Computed values

formula  symmetry  system  theory  remark  result
hexagonal LiAgC₂  P6̄m2  (112̄0) slab, 3.8 Å film  LDA  doubtful: it includes the strain energy of another functional's geometry  surface formation energy 0.34 J m-2
orthorhombic SnGe₃  Pmm2  (110) slab, 10.6 Å film, hydrogen-capped  PBEsol  -  electron affinity 3.69 eV
tetragonal BaAu₂AlSn  P4/nmm  neutral tin antisite on the gold site (Sn_Au) (4-fold site), 30-atom cell  r²SCAN+D3(BJ)-ATM  -  DOS within ~0.4 eV of EF 0.413 states/eV per atom
tetragonal Y₂Sc₃  I4/mmm  -  PBEsol  -  formation energy from the elements 0.06 eV/atom
monoclinic InAlSb₂  Pm  tin replacing indium (Sn_In) (site 3 of 3), 1 in 12  vdW-DF3-opt2  doubtful: it includes the strain energy of another functional's geometry  substitutional energy 0.54 eV
TaMo₂S₆  -  neutral molybdenum vacancy (V_Mo) (site 1 of 2) in a sheet, 27-atom cell, from the pure elements  HSE06  doubtful: it includes the strain energy of another functional's geometry  defect formation enthalpy ΔHf 7.51 eV
orthorhombic MoCoNi₂Si₅  Imm2  (010) slab, 5.7 Å film  r²SCAN+rVV10  -  WF 4.78 eV
monoclinic Ca₃Cu₄Si₂  C2/m  neutral calcium vacancy (V_Ca) (13-fold site), 27-atom cell, from the pure elements  r2SCAN  -  defect formation enthalpy ΔHf 2.51 eV